Relaxed structures from a DFT study of As on Si's site at the C core of the Lomer edge dislocation in SiC (F-43m)

They can include metastable forms and reference structures, such as a clean host or a free molecule. Learned potentials proposed many of the starting structures, and made any amorphous part.

The defect in the dipole's cell (AsC280Si279, net moment 1 μB), relaxed in r2SCAN:
560
Lattice="15.3561 -15.482 -1.5404 15.3562 15.482 1.5401 0 0 12.3218" pbc="T T T"
Si 15.325 -13.82 0
C 16.971 -12.725 0
C 13.924 -12.649 0
Si 15.752 -9.395 0
Si 18.831 -9.443 0
Si 12.743 -9.312 0
Si 9.729 -9.201 0.001
C 20.433 -8.355 0
C 14.279 -8.264 0
C 17.315 -8.305 0
C 8.187 -8.196 0.001
C 11.271 -8.208 0
Si 6.648 -5.159 0
Si 9.727 -5.159 0
Si 12.737 -5.069 0
Si 15.735 -4.988 0
Si 18.822 -4.951 0
Si 21.964 -4.888 0
Si 25.118 -4.888 0
C 8.187 -4.177 0
C 5.177 -4.058 0
C 11.198 -4.058 0
C 14.167 -3.906 0
C 17.218 -3.861 0
C 20.34 -3.793 0
C 26.747 -3.792 0
C 23.542 -3.696 0
Si 7.039 -1.038 0
Si 9.339 -1.037 0
Si 4.178 -0.677 0
Si 12.201 -0.676 0
Si 1.127 -0.584 0
Si 15.252 -0.584 0
Si 18.353 -0.52 0
Si 28.737 -0.521 -0.001
Si 21.539 -0.379 -0.001
Si 25.552 -0.396 -0.006
C 15.067 -14.905 1.54
Si 14.084 -11.562 1.544
Si 17.128 -11.631 1.541
C 18.76 -10.562 1.541
C 15.667 -10.489 1.541
C 12.685 -10.37 1.542
Si 8.187 -7.179 1.541
Si 11.274 -7.183 1.541
Si 14.29 -7.192 1.541
Si 17.328 -7.192 1.541
Si 20.435 -7.205 1.541
Si 23.543 -7.21 1.54
C 6.64 -6.176 1.54
C 9.734 -6.177 1.54
C 12.779 -6.118 1.54
C 15.79 -6.082 1.541
C 18.868 -6.077 1.541
C 21.988 -6.039 1.541
Si 8.188 -3.172 1.54
Si 5.25 -3.015 1.541
Si 11.126 -3.014 1.54
Si 14.043 -2.82 1.54
Si 17.097 -2.758 1.541
Si 20.251 -2.67 1.541
Si 26.837 -2.674 1.54
Si 23.534 -2.545 1.541
C 6.771 -2.048 1.54
C 9.604 -2.048 1.54
C 3.929 -1.758 1.54
C 12.448 -1.758 1.54
C 15.468 -1.671 1.54
C 18.563 -1.613 1.54
C 28.528 -1.611 1.54
C 21.773 -1.483 1.541
C 25.317 -1.481 1.54
Si 6.237 1.436 1.54
Si 10.144 1.435 1.54
Si 3.052 1.598 1.541
Si 13.328 1.597 1.54
Si 16.413 1.661 1.54
Si 27.689 1.747 1.54
Si 19.425 1.755 1.54
Si 22.224 2.071 1.542
As 24.858 2.072 1.541
C 8.186 2.407 1.54
C 4.78 2.654 1.541
C 11.597 2.655 1.539
C 14.763 2.757 1.539
C 17.813 2.83 1.54
C 20.695 3.047 1.541
C 26.439 3.073 1.541
C 23.521 3.323 1.541
Si 6.623 5.942 1.54
Si 9.752 5.942 1.54
Si 12.901 6.037 1.539
Si 15.98 6.084 1.54
Si 18.989 6.163 1.54
Si 21.998 6.279 1.541
C 8.187 7.108 1.54
C 11.298 7.127 1.54
C 14.416 7.177 1.54
C 17.452 7.218 1.54
C 20.459 7.274 1.541
Si 18.995 10.411 1.54
Si 12.909 10.529 1.54
Si 15.998 10.492 1.54
C 14.515 11.622 1.54
C 17.566 11.576 1.54
Si 15.318 -13.82 3.082
C 13.917 -12.652 3.081
C 16.969 -12.725 3.081
Si 15.752 -9.395 3.082
Si 18.831 -9.443 3.081
Si 12.743 -9.313 3.086
Si 9.728 -9.202 3.085
C 20.433 -8.355 3.081
C 14.279 -8.263 3.081
C 17.315 -8.305 3.081
C 8.186 -8.196 3.08
C 11.271 -8.208 3.08
Si 6.648 -5.16 3.081
Si 9.727 -5.159 3.081
Si 12.737 -5.069 3.081
Si 15.735 -4.988 3.081
Si 18.822 -4.951 3.081
Si 21.964 -4.888 3.081
Si 25.118 -4.888 3.08
C 8.187 -4.177 3.081
C 5.177 -4.059 3.081
C 11.198 -4.058 3.08
C 14.166 -3.906 3.081
C 17.218 -3.861 3.081
C 20.34 -3.793 3.081
C 26.747 -3.792 3.081
C 23.542 -3.696 3.081
Si 7.039 -1.038 3.081
Si 9.339 -1.037 3.081
Si 4.178 -0.677 3.081
Si 12.201 -0.676 3.08
Si 1.127 -0.584 3.081
Si 15.252 -0.584 3.081
Si 18.353 -0.52 3.081
Si 28.737 -0.521 3.082
Si 21.54 -0.379 3.082
Si 25.553 -0.396 3.088
C 5.896 0.377 3.081
C 10.481 0.376 3.08
C 2.798 0.515 3.081
C 13.579 0.515 3.08
C 16.667 0.576 3.08
C 19.762 0.673 3.08
C 27.325 0.676 3.079
C 24.339 1.034 3.121
C 22.721 1.066 3.086
Si 8.188 3.577 3.08
Si 4.91 3.761 3.081
Si 11.468 3.761 3.08
Si 14.605 3.85 3.08
Si 17.651 3.916 3.081
Si 20.6 4.099 3.084
Si 26.491 4.122 3.108
Si 23.538 4.3 3.102
C 6.596 4.781 3.081
C 9.778 4.781 3.08
C 12.97 4.921 3.079
C 16.065 4.993 3.08
C 19.051 5.107 3.08
C 22.01 5.267 3.078
C 25.073 5.266 3.08
Si 11.294 8.276 3.08
Si 14.404 8.288 3.08
Si 17.441 8.286 3.08
Si 20.456 8.297 3.081
C 9.742 9.444 3.08
C 12.862 9.406 3.08
C 15.942 9.4 3.08
C 18.952 9.364 3.08
Si 14.637 12.722 3.081
Si 17.691 12.661 3.081
C 16.266 13.812 3.081
C 15.067 -14.905 4.621
Si 14.078 -11.563 4.623
Si 17.126 -11.631 4.622
C 18.76 -10.562 4.621
C 15.665 -10.49 4.621
C 12.678 -10.374 4.621
Si 8.186 -7.18 4.622
Si 11.274 -7.183 4.622
Si 14.29 -7.192 4.622
Si 17.328 -7.192 4.621
Si 20.435 -7.205 4.621
Si 23.543 -7.21 4.621
C 6.639 -6.177 4.621
C 9.734 -6.177 4.621
C 12.779 -6.118 4.621
C 15.79 -6.082 4.621
C 18.868 -6.077 4.621
C 21.988 -6.039 4.621
Si 8.188 -3.173 4.621
Si 5.25 -3.015 4.621
Si 11.126 -3.014 4.621
Si 14.043 -2.82 4.621
Si 17.097 -2.758 4.621
Si 20.252 -2.669 4.622
Si 26.835 -2.673 4.623
Si 23.536 -2.543 4.622
C 6.771 -2.049 4.621
C 9.604 -2.048 4.621
C 3.929 -1.758 4.621
C 12.448 -1.759 4.621
C 15.468 -1.671 4.621
C 18.563 -1.613 4.621
C 28.527 -1.611 4.621
C 21.773 -1.482 4.622
C 25.316 -1.483 4.625
Si 6.237 1.436 4.621
Si 10.144 1.435 4.62
Si 3.05 1.598 4.621
Si 13.328 1.597 4.62
Si 16.414 1.661 4.621
Si 19.43 1.757 4.622
Si 27.657 1.757 4.625
Si 22.244 2.086 4.631
C 8.186 2.407 4.62
C 4.779 2.654 4.621
C 11.597 2.655 4.62
C 14.763 2.757 4.62
C 17.814 2.83 4.62
C 20.697 3.048 4.622
C 26.387 3.046 4.623
C 23.541 3.319 4.625
Si 6.623 5.942 4.621
Si 9.752 5.942 4.62
Si 12.901 6.037 4.62
Si 15.979 6.084 4.62
Si 18.988 6.163 4.621
Si 21.998 6.277 4.623
C 8.187 7.108 4.621
C 11.298 7.128 4.62
C 14.416 7.177 4.62
C 17.452 7.218 4.62
C 20.458 7.274 4.62
Si 18.995 10.411 4.621
Si 12.909 10.529 4.621
Si 15.998 10.492 4.621
C 14.515 11.622 4.621
C 17.566 11.576 4.621
Si 24.833 2.092 4.653
Si 15.317 -13.82 6.161
C 13.917 -12.652 6.161
C 16.969 -12.725 6.161
Si 15.751 -9.396 6.161
Si 18.83 -9.443 6.161
Si 12.74 -9.316 6.161
Si 9.728 -9.203 6.161
C 20.432 -8.355 6.161
C 14.278 -8.264 6.161
C 17.315 -8.305 6.161
C 8.186 -8.196 6.161
C 11.271 -8.208 6.161
Si 6.648 -5.16 6.161
Si 9.726 -5.159 6.161
Si 12.737 -5.069 6.161
Si 15.735 -4.987 6.161
Si 18.822 -4.951 6.161
Si 21.964 -4.887 6.161
Si 25.118 -4.887 6.161
C 8.187 -4.177 6.161
C 5.177 -4.059 6.161
C 11.198 -4.059 6.161
C 14.166 -3.906 6.161
C 17.218 -3.861 6.161
C 20.341 -3.793 6.161
C 26.747 -3.793 6.161
C 23.542 -3.695 6.161
Si 7.039 -1.038 6.161
Si 9.339 -1.037 6.161
Si 4.178 -0.677 6.161
Si 12.201 -0.676 6.161
Si 1.127 -0.583 6.162
Si 15.252 -0.583 6.161
Si 18.353 -0.519 6.162
Si 28.735 -0.518 6.162
Si 21.544 -0.372 6.163
Si 25.54 -0.373 6.165
C 5.896 0.377 6.161
C 10.48 0.376 6.16
C 2.798 0.515 6.162
C 13.579 0.515 6.16
C 16.666 0.576 6.16
C 19.76 0.673 6.161
C 27.327 0.674 6.161
C 22.721 1.065 6.163
C 24.358 1.06 6.165
Si 8.188 3.577 6.161
Si 4.909 3.761 6.162
Si 11.467 3.761 6.16
Si 14.605 3.85 6.16
Si 17.652 3.917 6.161
Si 20.602 4.1 6.163
Si 26.481 4.104 6.167
Si 23.54 4.291 6.167
C 6.596 4.781 6.161
C 9.778 4.781 6.16
C 12.97 4.921 6.16
C 16.065 4.993 6.16
C 19.05 5.108 6.161
C 22.01 5.269 6.161
C 25.073 5.268 6.162
Si 11.294 8.277 6.161
Si 14.404 8.288 6.16
Si 17.441 8.286 6.161
Si 20.456 8.297 6.161
C 9.742 9.444 6.161
C 12.862 9.406 6.161
C 15.942 9.4 6.161
C 18.952 9.364 6.161
Si 14.636 12.722 6.161
Si 17.69 12.661 6.161
C 16.266 13.812 6.161
C 15.067 -14.905 7.702
Si 14.078 -11.563 7.7
Si 17.126 -11.631 7.701
C 18.76 -10.562 7.702
C 15.665 -10.49 7.702
C 12.678 -10.374 7.701
Si 8.186 -7.18 7.701
Si 11.274 -7.183 7.701
Si 14.29 -7.193 7.701
Si 17.328 -7.192 7.701
Si 20.436 -7.204 7.702
Si 23.543 -7.209 7.701
C 6.639 -6.177 7.702
C 9.734 -6.177 7.702
C 12.779 -6.118 7.702
C 15.79 -6.082 7.701
C 18.868 -6.076 7.702
C 21.988 -6.039 7.701
Si 8.188 -3.173 7.701
Si 5.25 -3.015 7.701
Si 11.126 -3.014 7.701
Si 14.043 -2.82 7.701
Si 17.097 -2.758 7.702
Si 20.253 -2.668 7.702
Si 26.832 -2.67 7.701
Si 23.538 -2.54 7.702
C 6.771 -2.049 7.701
C 9.604 -2.048 7.701
C 3.929 -1.758 7.701
C 12.448 -1.759 7.701
C 15.468 -1.671 7.701
C 18.563 -1.613 7.701
C 28.527 -1.611 7.701
C 21.772 -1.482 7.702
C 25.316 -1.482 7.702
Si 6.237 1.436 7.701
Si 10.144 1.435 7.701
Si 3.05 1.598 7.702
Si 13.328 1.597 7.7
Si 16.414 1.661 7.701
Si 19.431 1.757 7.701
Si 27.653 1.758 7.702
Si 22.248 2.084 7.702
Si 24.831 2.084 7.702
C 8.186 2.407 7.701
C 4.779 2.654 7.702
C 11.597 2.655 7.7
C 14.763 2.758 7.7
C 17.813 2.83 7.7
C 20.698 3.047 7.702
C 26.386 3.046 7.701
C 23.542 3.319 7.702
Si 6.623 5.943 7.701
Si 9.752 5.942 7.701
Si 12.9 6.037 7.7
Si 15.979 6.084 7.7
Si 18.988 6.163 7.701
Si 21.998 6.277 7.702
C 8.187 7.108 7.701
C 11.298 7.128 7.701
C 14.415 7.177 7.7
C 17.452 7.218 7.701
C 20.458 7.275 7.702
Si 18.995 10.411 7.701
Si 12.909 10.529 7.701
Si 15.998 10.492 7.701
C 14.515 11.622 7.701
C 17.566 11.576 7.701
Si 15.318 -13.82 9.241
C 13.917 -12.652 9.242
C 16.969 -12.725 9.242
Si 15.752 -9.395 9.241
Si 18.831 -9.443 9.241
Si 12.743 -9.313 9.237
Si 9.728 -9.202 9.238
C 20.432 -8.355 9.242
C 14.279 -8.263 9.241
C 17.315 -8.305 9.242
C 8.186 -8.196 9.243
C 11.271 -8.208 9.242
Si 6.648 -5.16 9.242
Si 9.727 -5.159 9.242
Si 12.737 -5.069 9.241
Si 15.735 -4.988 9.242
Si 18.822 -4.951 9.242
Si 21.964 -4.887 9.242
Si 25.118 -4.887 9.241
C 8.187 -4.177 9.242
C 5.177 -4.059 9.242
C 11.198 -4.058 9.242
C 14.166 -3.906 9.242
C 17.217 -3.861 9.242
C 20.34 -3.793 9.242
C 26.747 -3.793 9.241
C 23.542 -3.695 9.241
Si 7.039 -1.038 9.242
Si 9.339 -1.037 9.241
Si 4.178 -0.676 9.242
Si 12.201 -0.676 9.241
Si 1.127 -0.583 9.242
Si 15.252 -0.583 9.241
Si 18.353 -0.519 9.241
Si 28.735 -0.518 9.241
Si 21.543 -0.372 9.24
Si 25.539 -0.373 9.238
C 5.896 0.377 9.242
C 10.48 0.376 9.241
C 2.798 0.515 9.242
C 13.579 0.515 9.241
C 16.666 0.576 9.241
C 19.76 0.673 9.241
C 27.327 0.674 9.242
C 22.721 1.066 9.241
C 24.358 1.06 9.238
Si 8.188 3.577 9.241
Si 4.909 3.761 9.242
Si 11.467 3.761 9.241
Si 14.605 3.85 9.24
Si 17.652 3.917 9.24
Si 20.602 4.1 9.24
Si 26.481 4.104 9.236
Si 23.54 4.291 9.237
C 6.596 4.781 9.242
C 9.778 4.781 9.241
C 12.97 4.921 9.24
C 16.065 4.993 9.241
C 19.05 5.108 9.241
C 22.01 5.269 9.242
C 25.073 5.268 9.241
Si 11.294 8.277 9.241
Si 14.404 8.288 9.241
Si 17.441 8.286 9.241
Si 20.456 8.296 9.242
C 9.742 9.444 9.241
C 12.862 9.406 9.241
C 15.941 9.4 9.241
C 18.952 9.364 9.242
Si 14.635 12.723 9.241
Si 17.69 12.661 9.241
C 16.266 13.812 9.242
Si 24.833 2.092 10.75
C 15.066 -14.905 10.782
Si 14.084 -11.562 10.778
Si 17.128 -11.631 10.781
C 18.76 -10.562 10.782
C 15.667 -10.489 10.782
C 12.685 -10.371 10.781
Si 8.187 -7.18 10.782
Si 11.274 -7.183 10.782
Si 14.291 -7.192 10.782
Si 17.328 -7.192 10.782
Si 20.435 -7.205 10.782
Si 23.543 -7.21 10.781
C 6.64 -6.176 10.782
C 9.734 -6.177 10.782
C 12.779 -6.118 10.782
C 15.79 -6.082 10.782
C 18.868 -6.077 10.782
C 21.988 -6.039 10.782
Si 8.188 -3.172 10.782
Si 5.25 -3.015 10.782
Si 11.126 -3.014 10.782
Si 14.043 -2.82 10.782
Si 17.097 -2.758 10.782
Si 20.252 -2.669 10.782
Si 26.834 -2.673 10.78
Si 23.535 -2.543 10.781
C 6.771 -2.048 10.782
C 9.604 -2.048 10.782
C 3.929 -1.758 10.782
C 12.448 -1.758 10.781
C 15.468 -1.671 10.781
C 18.563 -1.613 10.782
C 28.527 -1.611 10.782
C 21.772 -1.482 10.782
C 25.316 -1.483 10.779
Si 6.237 1.436 10.782
Si 10.144 1.435 10.781
Si 3.05 1.598 10.782
Si 13.328 1.597 10.781
Si 16.414 1.661 10.781
Si 19.43 1.757 10.78
Si 27.656 1.757 10.778
Si 22.244 2.086 10.773
C 8.186 2.407 10.781
C 4.779 2.654 10.782
C 11.597 2.655 10.781
C 14.763 2.757 10.781
C 17.814 2.83 10.781
C 20.697 3.048 10.781
C 26.387 3.046 10.78
C 23.541 3.319 10.779
Si 6.623 5.943 10.782
Si 9.752 5.942 10.781
Si 12.901 6.037 10.781
Si 15.979 6.084 10.781
Si 18.988 6.163 10.781
Si 21.998 6.277 10.78
C 8.187 7.108 10.782
C 11.298 7.128 10.781
C 14.416 7.177 10.781
C 17.452 7.218 10.782
C 20.458 7.274 10.783
Si 18.995 10.411 10.782
Si 12.909 10.529 10.781
Si 15.998 10.492 10.781
C 14.515 11.622 10.782
C 17.565 11.576 10.782
C 5.896 0.377 12.322
C 10.481 0.376 12.321
C 2.798 0.515 12.322
C 13.579 0.515 12.321
C 16.667 0.576 12.321
C 19.761 0.673 12.321
C 27.325 0.676 12.324
C 24.338 1.034 12.283
C 22.721 1.067 12.319
Si 8.188 3.577 12.322
Si 4.909 3.761 12.322
Si 11.468 3.761 12.321
Si 14.605 3.85 12.321
Si 17.651 3.916 12.321
Si 20.6 4.099 12.319
Si 26.49 4.121 12.296
Si 23.538 4.299 12.302
C 6.596 4.781 12.322
C 9.778 4.781 12.321
C 12.97 4.921 12.321
C 16.065 4.993 12.321
C 19.051 5.107 12.322
C 22.01 5.267 12.325
C 25.073 5.266 12.323
Si 11.294 8.277 12.321
Si 14.404 8.288 12.321
Si 17.441 8.286 12.322
Si 20.456 8.297 12.322
C 9.742 9.444 12.322
C 12.862 9.406 12.321
C 15.942 9.4 12.322
C 18.952 9.364 12.322
Si 14.636 12.722 12.322
Si 17.69 12.661 12.322
C 16.266 13.812 12.322
